substrate-free Hf0.5Zr0.5O2 film 8 cation layers thick, cut parallel to the (110) plane of the monoclinic P21/c crystal, Hf and Zr occupying alternate planes, -1.5% equibiaxial strain, adsorbate-free / one-shot HSE06 on r2SCAN+rVV10 orbitals and geometries (remark: not checked against measurements; the k-mesh can miss a band edge) / bulk-based electron affinity of the surface with the higher vacuum level 1.33 eV / bulk-referenced electron affinity (lower-vacuum-level side) 1.28 eV
free-standing (010) slab of antipolar orthorhombic (Pbca) ZrO2 with 6 cation layers, orientation given for a 10.1 × 5.3 × 5.1 Å bulk cell, each surface with 2 NH in place of 2 O per 51 Å² / one-shot HSE06 on r2SCAN+rVV10 orbitals and geometries (remark: not checked against measurements; sensitive to the arrangement of H; the k-mesh can miss a band edge) / electron affinity from the bulk CBM, averaged over both surfaces 2.63 eV
substrate-free HfO2 film 2 cation layers thick, cut parallel to the (111) plane of the monoclinic P21/c crystal, bare surfaces / one-shot HSE06 on r2SCAN+rVV10 orbitals and geometries (remark: not checked against measurements; the k-mesh can miss a band edge) / electron affinity from the bulk CBM, averaged over both surfaces 2.33 eV
free-standing α-PbO2-type (Pbcn) TiO2(110) slab with 3 cation layers, clean slab, indexed to a 4.5 × 5.5 × 4.9 Å bulk cell / r2SCAN+rVV10 (remark: not checked against measurements; the k-mesh can miss a band edge) / electron affinity from the bulk CBM, averaged over both surfaces 4.45 eV
substrate-free SnO2 film (tetragonal rutile, P42/mnm) with (101) orientation and 6 layers of cations, 1 O per face in a 27 Å² surface unit cell, each replaced with 2 Cl / one-shot HSE06 on r2SCAN+rVV10 orbitals and geometries (remark: not checked against measurements; a one-shot gap may be too wide; the k-mesh can miss a band edge) / electron affinity referenced to the mean vacuum level of the two surfaces 6.27 eV / theoretical energy gap (counting any surface states) 2.14 eV